Simulation summary

| compound | method | remark | reaction energy (each species adsorbed separately) [eV] |
|---|---|---|---|
| reaction Ru(EtCp)* + O* → Ru* + cyclo[C(CH2CH3)(O)CHCHCHCH]* on Ru(0001) | rev-vdW-DF2 | this method puts whole depositions too far uphill | 1.47 |